Task: estimate the hybrid DFT (HSE06) result for O_i in m-zirconium dioxide (net spin 0 μB at charge 0 and 1 μB at charge -1) (remark: a lower electronic state was found; one charge is never the lowest (negative U); such energies were too low in their lab check).
Answer: vertical photoionization energy (electron release from charge -1) 5.27 eV

Task: estimate the DD-r2SCAN result for the (Al_Si + Sn_Si) complex in quartz (silica) in P3221, no. 154 (net spin 0 μB at charge -1 and 1 μB at charge -2) (remark: the same atoms are lower as another defect; the pair isn't bound at some charges; such values missed their lab check).
Answer: vertical photoionization energy (electron release from charge -2) 3.63 eV and vertical emission energy if radiative (hole capture at charge -2) 6.95 eV

Q: What does DD-r2SCAN give for Se_O in beta-gallium(III) oxide (on the O site with 3 Ga neighbours at a mean 1.91 Å, net spin 0 μB at charge +2 and 1 μB at charge +1) (remark: a lower electronic state was found; one charge is never the lowest (negative U); the host also self-traps holes; such values missed their lab check)?
A: The vertical photoionization energy (hole release from charge +2) is 4.97 eV.